free-standing (210) slab of antipolar orthorhombic (Pbca) Hf0.5Zr0.5O2 with 8 cation layers, hkl relative to a 10.0 Å × 5.2 Å × 5.1 Å cell, alternating Hf and Zr cation planes, each surface covered with 3 H2O per 73 Å² cell; LDA on r2SCAN+rVV10 geometries (remark: not checked against measurements; sensitive to the arrangement of H); magnitude of the vacuum-level step across the film: 0.06 eV
unsupported (112) nanosheet comprising 8 cationic layers of t-HfO2 (P42/nmc), top and bottom surfaces each with 2 H2O added per 36 Å², Miller indices of the 3.6 × 3.6 × 5.2 Å cell; r2SCAN+rVV10 (remark: not checked against measurements; it may have no barrier to the lower form; sensitive to the arrangement of H; only metastable); magnitude of the vacuum-level step across the film: 0.02 eV
a free-standing (110) film of 8 cation layers cut from cubic (fluorite, Fm-3m) CeO2, with 2 NH3 taken up on each face per 42 Å² cell; r2SCAN on r2SCAN+rVV10 geometries (remark: not checked against measurements; sensitive to the arrangement of H); magnitude of the vacuum-level step across the film: 0.01 eV